First-principles data

When a pair made of iron replacing gallium and calcium replacing gallium in wurtzite GaN [No. 186] (charge -1, spin 5/2, about Cs symmetry, nucleus: Ga with 4 N at 1.95 to 1.96 Å, 3.16 Å from the atom with the most spin) is calculated with r²SCAN on HSE06 geometries (remark: the isotropic part lacks core polarization; in a test radical the isotropic part was over 25% off the all-electron value), the isotropic hf interaction constant a of ⁶⁹Ga is 7.50 MHz and the ⁶⁹Ga anisotropic hyperfine parameter b (A∥ = a + 2b) is 0.85 MHz.